We ran optPBE-vdW on plutonium diantimonide (Cmce) and found that its computed band-gap energy is 0.0 eV.
When a (11$\bar{2}$0)-oriented TlRuF$_6$ surface (R$\bar{3}$m) (11.6 Å film) is calculated with HISS, the computed band-gap energy is 3.7 eV.
When the (10-10) surface of Sc3Ru3BP2 (P-62m) (11.3 Å film) is calculated with HSE06, the computed band-gap energy is 0.0 eV.
When a (110)-oriented CoCs$_3$H$_6$ surface (Fm$\bar{3}$m) (12.4 Å film) is calculated with r²SCAN, the computed band-gap energy is 1.4 eV.
We ran HSE06 on a (010) thin film of AgPt$_5$Ca$_6$ (about 7 Å thick ({110} on the underlying cubic axes), with Sr for the outermost Ca) and found that its computed band-gap energy is 0.0 eV.
We ran HSE06 on PtSnV$_2$S$_7$Te (Cm) and found that its computed band-gap energy is 0.0 eV.
When a (100)-oriented MoCs$_2$OCl$_5$ surface (I4mm) (10.7 Å film) is calculated with HSE06, the computed band-gap energy is 2.5 eV.
We ran SCAN+rVV10 on WAlLaO$_6$ (P312) and found that its computed band-gap energy is 3.6 eV.